compound & space group & functional & volume [Å³ per atom] \\
\hline
Sb2InP3 & P-6m2 & PBEsol & 25.9 \\